Calculated properties

Task: estimate the r²SCAN result for orthorhombic Mn5Co (Cmmm).
Answer: magnetic moment 0.00 μB per atom

Q: What does r²SCAN give for tetragonal Cu6TaNbTe8 (P-4m2)?
A: The magnetic moment is 0.00 μB per atom.